| Compound | System | Theory | Remark | Mixing energy relative to isostructural Zn₂PI and Zn₂PCl sheets [meV/atom] |
|---|---|---|---|---|
| Cl₂IP₃Zn₆ | nanosheet | GGA-PBEsol | doubtful: the cell and its end members may not have kept one structure | -8.927 |